Calculated properties

At the r²SCAN level, eta-MgZn2 (cell and coordinates from the r²SCAN meta-GGA) shows a ρ₀λ product along a (constant mean free path approximation) of 15.9 ×10⁻¹⁶ Ω m², a (ρ₀λ)_c, constant mean free path of 16.5 ×10⁻¹⁶ Ω m² and a constant-mean-free-path ρλ (harmonic mean over the three principal axes) of 16.1 ×10⁻¹⁶ Ω m².
According to r2SCAN + spin-orbit coupling, NaTl-type LiZn [#227] (remark: not checked against measurements) has a ρ₀λ product (constant mean free path approximation) of 8.49 ×10⁻¹⁶ Ω m².
According to LAK, metallic lithium [#225] (cell and coordinates from the r²SCAN meta-GGA) has a ρ₀λ product (constant mean free path approximation) of 9.65 ×10⁻¹⁶ Ω m².
According to LAK, alpha-Al3Y (remark: not checked against measurements) has a ρ₀λ product along a (constant mean free path approximation) of 25.6 ×10⁻¹⁶ Ω m², a (ρ₀λ)_c, constant mean free path of 11.0 ×10⁻¹⁶ Ω m² and a direction-averaged ρ₀λ product (constant mean free path approximation) of 17.8 ×10⁻¹⁶ Ω m².
According to PBEsol, RhZn13 [C2/m] (r2SCAN structure, axes c < b < a) has a constant-mean-free-path ρλ (harmonic mean over the three principal axes) of 15.1 ×10⁻¹⁶ Ω m².
At the r²SCAN level, NaPt3O4 [Pm-3n] (r2SCAN structure) shows a ρ₀λ product (constant mean free path approximation) of 22.7 ×10⁻¹⁶ Ω m².
According to HSE06, SrPd2Bi2 [#129] (cell and coordinates from the r²SCAN meta-GGA) (remark: without dispersion, so weakly bound layers or chains may lie too far apart) has a ρ₀λ product along a (constant mean free path approximation) of 15.0 ×10⁻¹⁶ Ω m², a (ρ₀λ)_c, constant mean free path of 54.7 ×10⁻¹⁶ Ω m² and a constant-mean-free-path ρλ (harmonic mean over the three principal axes) of 19.8 ×10⁻¹⁶ Ω m².
According to r²SCAN, ZrPd2 [#139] (cell and coordinates from the r²SCAN meta-GGA) (remark: the lattice has imaginary phonons at 295 K in one or more functionals) has a ρ₀λ product along a (constant mean free path approximation) of 10.4 ×10⁻¹⁶ Ω m², a (ρ₀λ)_c, constant mean free path of 22.2 ×10⁻¹⁶ Ω m² and a constant-mean-free-path ρλ (harmonic mean over the three principal axes) of 12.7 ×10⁻¹⁶ Ω m².
According to r2SCAN + spin-orbit coupling, CaGaSn [#194] (cell and coordinates from the r²SCAN meta-GGA) has a ρ₀λ product along a (constant mean free path approximation) of 110 ×10⁻¹⁶ Ω m², a (ρ₀λ)_c, constant mean free path of 83.7 ×10⁻¹⁶ Ω m² and a constant-mean-free-path ρλ (harmonic mean over the three principal axes) of 99.4 ×10⁻¹⁶ Ω m².
According to PBEsol, ditungsten boride [#140] (cell and coordinates from the r²SCAN meta-GGA) (remark: the lattice has imaginary phonons at 295 K in one or more functionals) has a ρ₀λ product along a (constant mean free path approximation) of 8.59 ×10⁻¹⁶ Ω m², a (ρ₀λ)_c, constant mean free path of 6.90 ×10⁻¹⁶ Ω m² and a constant-mean-free-path ρλ (harmonic mean over the three principal axes) of 7.94 ×10⁻¹⁶ Ω m².
At the r²SCAN level, YRhSn [P-62m] (r2SCAN structure) shows a ρ₀λ product along a (constant mean free path approximation) of 28.0 ×10⁻¹⁶ Ω m², a (ρ₀λ)_c, constant mean free path of 13.1 ×10⁻¹⁶ Ω m² and a constant-mean-free-path ρλ (harmonic mean over the three principal axes) of 20.3 ×10⁻¹⁶ Ω m².
According to r²SCAN, chromium tetraboride [#71] (r2SCAN-optimized geometry with lattice parameters a < b < c) (remark: the lattice has imaginary phonons at 295 K in one or more functionals) has a ρ₀λ product along a (constant mean free path approximation) of 97.2 ×10⁻¹⁶ Ω m², a b-axis ρ₀λ figure of merit in the constant-mean-free-path approximation of 25.8 ×10⁻¹⁶ Ω m², a (ρ₀λ)_c, constant mean free path of 32.1 ×10⁻¹⁶ Ω m² and a constant-mean-free-path ρλ (harmonic mean over the three principal axes) of 37.4 ×10⁻¹⁶ Ω m².
At the PBEsol level, hcp calcium (cell and coordinates from the r²SCAN meta-GGA) shows a ρ₀λ product along a (constant mean free path approximation) of 24.0 ×10⁻¹⁶ Ω m², a (ρ₀λ)_c, constant mean free path of 15.1 ×10⁻¹⁶ Ω m² and a constant-mean-free-path ρλ (harmonic mean over the three principal axes) of 20.1 ×10⁻¹⁶ Ω m².
At the PBEsol level, Ni12P5 [I4/m] (r2SCAN structure) shows a ρ₀λ product along a (constant mean free path approximation) of 18.6 ×10⁻¹⁶ Ω m², a (ρ₀λ)_c, constant mean free path of 11.2 ×10⁻¹⁶ Ω m² and a constant-mean-free-path ρλ (harmonic mean over the three principal axes) of 15.3 ×10⁻¹⁶ Ω m².
According to r²SCAN, Li2RhIn [#216] (cell and coordinates from the r²SCAN meta-GGA) has a ρ₀λ product (constant mean free path approximation) of 10.7 ×10⁻¹⁶ Ω m².
At the HSE06 level, LiIr [P-6m2] (r2SCAN structure) shows a ρ₀λ product along a (constant mean free path approximation) of 5.43 ×10⁻¹⁶ Ω m², a (ρ₀λ)_c, constant mean free path of 1220 ×10⁻¹⁶ Ω m² and a constant-mean-free-path ρλ (harmonic mean over the three principal axes) of 8.12 ×10⁻¹⁶ Ω m².